First-principles data

According to r2SCAN, N diffusion along the fcc Rh Σ3[11̄0](112) STGB (remark: this method missed its lab check) has a migration barrier of the interstitial N (along [1-10]) of 0.44 eV and a migration barrier of the interstitial N (along [11-1]) of 1.44 eV.

According to RPBE, interfacial diffusion of N along the Ti-terminated Ir(111)–TiN(111) coincidence boundary (matched at 16:13 surface cells, rotated by 13.9°, TiN strained by 0.8% and 0.8%) (remark: the same calculation in r2SCAN missed its lab check; an idealized interface) has a migration barrier of the interstitial N (along [-101]) of 1.83 eV and a migration barrier of the interstitial N (along [1-21]) of 1.83 eV.

According to r2SCAN, N diffusion along the coincidence interface of Cu(111) with N-terminated WC-type TaN(0001) (matched at 4:3 surface cells, rotated by 30°, TaN strained by -0.6% and -0.6%) (remark: this method missed its lab check; an idealized interface) has a migration barrier of the interstitial N (along [-101]) of 1.13 eV and a migration barrier of the interstitial N (along [1-21]) of 1.13 eV.

At the r2SCAN level, N diffusion along the Σ13 (31-40)[0001] symmetric tilt grain boundary in hcp Ru (remark: this method missed its lab check) shows a migration barrier of the interstitial N (along [0001]) of 0.54 eV and a migration barrier of the interstitial N (along [5-720]) of 1.75 eV.